Calculations on a Ga atom (bonded to 5 O; 3.91 Å from the defect) at an O vacancy holding one H (charge +1; as H on metal; the missing O was bonded to 2 In and 1 Zn; nearest metals In at 1.8 Å, Zn at 1.9 Å, In at 2.1 Å, In at 3.3 Å and Zn at 3.4 Å) in amorphous 3:1:1 indium-gallium-zinc oxide with LAK on r2SCAN geometries (remark: such values missed their lab check; a learned potential made the glass; includes a lasting rearrangement of the glass) yield a ⁷¹Ga QCC (C_Q) of 18.2 MHz.
Calculations on the reaction OH(surface) + HF(g) → F(surface) + H2O(g) on OH-terminated β-Ga2O3(010) (5.8 terminal and 5.8 bridging groups per nm²) after exchange of 11.6 OH groups per nm² for fluorine (surface area of 1.37 nm² per cell) with HSE06//r2SCAN+rVV10 (remark: not checked against measurements; a rebuilt layer, which a real surface needn't reach) yield a mean ΔE_rxn from zero up to this coverage of -0.15 eV and an average reaction energy from 8.7 per nm² to this coverage of 0.24 eV.
Calculations on the gas-phase dissociative ionization e⁻ + SiH3(OMe) → SiH3 + OCH3⁺ (rearranged) + 2 e⁻ with B2GP-PLYP-D3(BJ)//ωB97X-D3(BJ) (remark: not checked against measurements) yield a thermochemical onset at 0 K of 11.87 eV.
Calculations on the Σ57 (445)[1-10] symmetric tilt grain boundary in CsCl-type RhAl with PBEsol (remark: not checked against measurements; a lower structure may exist) yield a work of separation of 3.32 J/m2.
With r2SCAN+rVV10, we obtain for the reaction GaCH3(g) + H* → GaH(CH3)* (insertion in a surface bond) at a surface Si atom on hydrogen-covered (110) surface of silicon (in-plane supercell area of 1.25 nm²) (remark: its k-points omit Γ, so the gap may be too wide) a calculated E_LUMO − E_HOMO of the thin slab before the step (surface states counted) of 2.07 eV, a calculated thin-slab Eg at the TS including surface states of 1.59 eV and a calculated post-reaction bandgap of the thin slab with surface states included and the products still adsorbed of 2.01 eV.
With HSE06 on r2SCAN geometries, we obtain for an O atom (bonded to 1 In and 2 Ga; 2.58 Å from the defect) at an O vacancy (charge 0; the missing O was bonded to 1 In, 2 Ga and 1 Zn; nearest metals Ga at 1.5 Å, Zn at 1.7 Å, Ga at 2.4 Å, In at 2.5 Å and In at 3.5 Å) in amorphous InGaZnO4 (cooled at 270 K/ps) (remark: such values missed their lab check; a learned potential made the glass) a ¹⁷O quadrupolar coupling constant C_Q of 5.59 MHz.
With r2SCAN+rVV10//rev-vdW-DF2, we obtain for a (010)-oriented surface of ScSi in No. 63 (outer planes as cut: Si/Si/Sc/Sc at depths of 0.0/1.6/2.2/4.4 Å, axes: 4.0 × 9.9 × 3.7 Å) (remark: not checked against measurements) a specific surface energy (at mid-range chemical potentials) of 2.78 J/m2.
Calculations on HF attack on a SiH2(OH)-Ge(SiH3)3 cluster representing SiGe with Si–Ge bond rupture in aqueous medium (3 additional explicit water molecules, 1 M etchant, associative mechanism) with ωB97M-V/SMD//B3LYP-D4 (remark: this method missed its lab check; the vibrations don't confirm a saddle) yield an electronic energy of TS2 (Si-Ge bond cleavage) relative to the separated reactants of -19.2 kJ mol⁻¹.
Calculations on a Si vacancy defect in zinc blende SiGe in No. 216 (atomically ordered alloy, global-minimum geometry for each charge state q) with DD-r2SCAN (remark: the spin is unsure; not checked against measurements) yield a V_rel (q = 0) of -16.1 Å³, a lowest (most negative or least positive) strain derivative of the formation energy among defect orientations, (001) biaxial tension, q = 0 of 20 meV/%, a max. slope of formation energy vs. (001) biaxial tensile strain across orientational variants of the defect, charge 0 of 300 meV/%, a strain derivative of the defect formation energy for uniaxial stress along [110] (tensile strain positive), charge state 0, minimum over defect orientations of 10 meV/% and a maximum ∂E_form/∂ε over orientations, uniaxial tension along [110] with lateral relaxation, charge state 0 of 145 meV/%.
With r2SCAN+rVV10, we obtain for a w-Al0.67Sc0.33N(0001) capacitor with RuO2-terminated SrRuO3(001) electrodes under short-circuit boundary conditions (8 cation planes thick, ordered alloy with zigzag chains of the rarer cation, cubic perovskite SrRuO3 strained to fit the film, single domain) (remark: not checked against measurements) a mean out-of-plane polar shift between the cation and anion sublattices in the bulk of 0.50 Å.
Calculations on wurtzite AlN with Be on 12.5% of the cation sites and Hf on 12.5% of the cation sites (stress-free, one quasi-random Al36Be6Hf6N48 cell) with r2SCAN+rVV10 yield a density ρ of 4.532 g cm⁻³, an effective polar phonon frequency perpendicular to c of 609 1/cm and an effective polar phonon frequency (∥ c) of 438 1/cm.
With harmonic transition-state theory on optB88-vdW//rev-vdW-DF2, we obtain for the H-transfer step from adsorbed CH3N to the Ir(111) surface, CH3N* → CH2N* + H* (remark: the same calculation in rev-vdW-DF2 missed its lab check on barriers) a log10(kf/s⁻¹) at 200 °C of 2.1, a log10(kf/s⁻¹) at 300 °C of 4.0, a log10(kf/s⁻¹) at 400 °C of 5.3 and a log10 of the reverse reaction rate per site in s⁻¹ at unit coverages and 300 °C of 5.3.
Calculations on a rutile-type TiO2–SiO2 superlattice with (110) interfaces (1 and 1 cation planes in turn, stress-free, space group Pmm2, the ideal rutile cell's axes a ≤ b) with PBEsol (remark: not checked against measurements; the cell is polar, so this may be a frozen ferroelectric's response; undoped rutile TiO2 comes out much too soft) yield a polarization P from ionic displacements and formal charges of 8.2 μC/cm².
With CCSD(T)//ωB97X-D3(BJ), we obtain for the gas-phase ion-pair formation e⁻ + InH2(OSiMe3) → InH2⁺ + OSiMe3⁻ + e⁻ (remark: not checked against measurements) a thermochemical onset at 0 K of 7.90 eV.
Calculations on the reaction Al* + 3 F* + 2 H(Me2amd)(g) → Al vacancy + AlF(Me2amd)2(g) + 2 HF(g) (Me2amd = N,N'-dimethylacetamidinate) at a top Al atom (originally bonded to 5 F) on 5-coordinate surface site on α-AlF3(01-12) (surface area of 1.92 nm² per cell) with rev-vdW-DF2//r2SCAN+rVV10 (remark: r2SCAN+rVV10 missed its lab check on which materials etch) yield an overall ΔE per removed atom of 5.00 eV.
Calculations on an H atom (neighbours Zn at 1.70 Å (which has 4 O), Zn at 1.70 Å (4 O); nearest O at 2.38 and 2.62 Å) at interstitial H (charge 0; as H on metal; nearest metals Zn at 1.7 Å, Zn at 1.7 Å, Zn at 2.6 Å, Zn at 3.3 Å and Ga at 3.4 Å) in amorphous 1:3:6 indium-gallium-zinc oxide with HSE06 on r2SCAN geometries (remark: a learned potential made the glass; the structure isn't a minimum in HSE06; this form is never the stable one in HSE06) yield a ¹H Fermi contact hyperfine coupling of 379 MHz, a ¹H HFCC (smallest-magnitude principal component) of 376 MHz, an intermediate-magnitude principal value of the ¹H hyperfine tensor of 379 MHz and a ¹H hyperfine coupling tensor principal component (largest in magnitude) of 381 MHz.
Calculations on an extra Cd atom in amorphous Al2O3 (charge +2, mean over cells' lowest sites) with r2SCAN (remark: this method missed its lab check; a learned potential made the glass) yield a minimum interatomic distance to Cd of 2.18 Å.
Calculations on the reaction Al(CH3CH(CH2)CH3)2(CH3)* → Al(CH3CH(CH2)CH3)(CH3)* + CH3CH(CH2)CH3* on Al-terminated Al3Ta(110) with RPBE//rev-vdW-DF2 (remark: this method puts whole depositions too far uphill; a bond is so stretched that an adsorbate may be little more than its pieces) yield a reaction energy at infinite separation of the adsorbed species of -0.13 eV.
Calculations on ScRh3 in No. 221 with RPBE (remark: not checked against measurements) yield a dimensionless electron–phonon coupling λel-ph of 0.448, a transport e-ph coupling strength λtr of 0.488 and a logarithmic average phonon frequency ω_log of 16.2 meV.
Calculations on the reaction [C2H5O]* + MoCl5 → Cl* + [C2H5O]MoCl4 at a full inhibitor layer of ethanol (bound by EtOH + OH* → C2H5O* + H2O; 3.4 per nm²) on amorphous MoO3 slab with a surface OH density of 4.1 per nm², modeling the native oxide on molybdenum (A = 1.46 nm² per cell) with HSE06-D3(BJ)//r2SCAN+rVV10 (remark: not checked against measurements; one patch of a glass that a learned potential made) yield a net reaction energy with reactants and products at infinite separation of -0.18 eV.
With B2GP-PLYP-D3(BJ)//ωB97X-D3(BJ), we obtain for gaseous Rh(thd) (name: (2,2,6,6-tetramethyl-3,5-heptanedionato)rhodium) (remark: not checked against measurements; a ground state's spin is unsure; spin-contaminated; an electronic state is unsure) a vertical EA of 0.25 eV.
With rev-vdW-DF2 on r2SCAN+rVV10 geometries, we obtain for the reaction Si-OH + H2 → Si-H + H2O of one molecule with one Si-OH bond in amorphous SiO2 with one OH group per six Si atoms (Si36O75H6 model) (at a representative 1.61 Å Si–O bond, with the attacked Si coordinated by 4 O, and the leaving O by 1 H and 1 Si at 127° to that bond) (remark: the same calculation in r2SCAN+rVV10 missed its lab check on reaction energies; the glass is a bond-switching model) a net reaction energy (zero at infinitely separated molecule and glass, byproduct evolved as free gas, exothermic negative) of 1.10 eV.
Calculations on an Cu atom inserted into amorphous MgAl2O4 (charge state q = 0, arithmetic mean over cells) with PBEsol on r2SCAN geometries (remark: not checked against measurements; a learned potential made the glass; charge or spin leaves the guest in some cells) yield an energy barrier to migrate 10 Å from the most stable site of 1.65 eV.
Calculations on the band of the bend of OH bonded to two Hf (the highest in wavenumber of 5 such; one mode per cell) at the reacting site after the step O-H* + HfI4 → O-HfI3* + HI on hydroxylated m-HfO2(-111) (2.3 terminal OH and 2.3 μ-OH per nm²) (in-plane cell area of 1.3 nm²) with rev-vdW-DF2 (remark: such values missed their lab check in r2SCAN+rVV10; the product may have lower forms) yield a harmonic vibrational frequency of 1096 1/cm.
With r2SCAN+rVV10, we obtain for GeH4/a-SiO2 (dried surface, strained exposed Si, 1.4 free OH nm⁻²) (associative (non-dissociative) adsorption at 0.69 nm⁻²) (remark: one small patch, and a learned potential made the glass; the surface is metastable, as it has a lower form) an adsorption-induced deformation energy of the surface of 0.00 eV, an adsorbate contribution to the deformation energy of 0.01 eV, an adsorbate-surface interaction energy E_int at the adsorbed geometry of -0.32 eV, an adsorption energy contribution from nonlocal vdW correlation of -0.20 eV, a change in vibrational zero-point energy (ZPE) due to adsorption of 0.03 eV and a highest-frequency harmonic mode of the adsorbate of 2207 1/cm.
With r2SCAN, we obtain for a Ga atom (bonded to 5 O; 2.44 Å from the defect) at interstitial H (charge -1; as H on metal; nearest metals Zn at 1.6 Å, Ga at 2.2 Å, Ga at 2.4 Å, Ga at 2.9 Å and Ga at 3.0 Å) in amorphous Ga-Zn oxide (Ga:Zn = 1:1) (remark: such values missed their lab check; a learned potential made the glass; usually not the lowest form at this charge) a ⁷¹Ga QCC (C_Q) of 21.6 MHz and an asymmetry parameter η of the electric field gradient tensor of 0.49.
Calculations on the gas-phase dissociation HfCl3(OtBu) → HfCl3 + OtBu with B2GP-PLYP-D3(BJ)//ωB97X-D3(BJ) (remark: not checked against measurements) yield a bond cleavage energy at 0 K of 5.69 eV.
Calculations on the reaction CH3NHCH* → CH3NHC* + H* on Ni(111) with harmonic transition-state theory on optB88-vdW//rev-vdW-DF2 (remark: the same calculation in rev-vdW-DF2 missed its lab check on barriers) yield a log10(kf/s⁻¹) at 200 °C of 12.7, a log10(kf/s⁻¹) at 300 °C of 13.0, a log10(kf/s⁻¹) at 400 °C of 13.1 and a log10 of the reverse reaction rate per site in s⁻¹ at unit coverages and 300 °C of 5.3.
Calculations on the reaction cyclo[CCH(O)CH2CHCHCH]* + O* → cyclo[CCH(O)CHCHCHCH]* + OH* on Ru(10-11) with r2SCAN+rVV10//rev-vdW-DF2 (remark: the same calculation in rev-vdW-DF2 missed its lab check; a much lower path may exist) yield a reaction barrier referenced to the separately adsorbed reactants of 1.66 eV.
With r2SCAN+rVV10, we obtain for Ta,N-codoped polar orthorhombic ZrO2 (Pca2₁) with Ta on 12.5% of cation sites and N on 6.25% of anion sites (fully relaxed, one Zr28Ta4O60N4 special quasirandom structure (SQS), single-domain, x_1 along the long axis and x_3 along P, with P referenced to fluorite) (remark: not checked against measurements) a piezoelectric tensor component d33 of -1.7 pm/V, a piezoelectric tensor component d31 of -3.7 pm/V, a piezoelectric tensor component d32 of -3.0 pm/V, a piezoelectric tensor component d15 of -4.0 pm/V, a piezoelectric tensor component d24 of 9.2 pm/V and a clamped-film piezoelectric coefficient d33,f along c of -3.74 pm/V.
With PBE0-D3(BJ)//ωB97X-D3(BJ), we obtain for the gas-phase dissociative ionization e⁻ + c-C3F6O → C2F3O (SMILES F[C]1OC1(F)F) + CF3⁺ + 2 e⁻ (parent molecule: hexafluoropropylene oxide) a thermochemical onset at 0 K of 13.07 eV.
With PBEsol on rescaled r2SCAN geometries (VASP), we obtain for Tl substituting for Ga at the (110) antiphase boundary in GaP in No. 216 (after a lateral shift from the ideal structure, charge state 0) (remark: not checked against measurements; the reference site may not be converged) an E_seg at the site nearest the fault plane, negative for binding of -0.238 eV.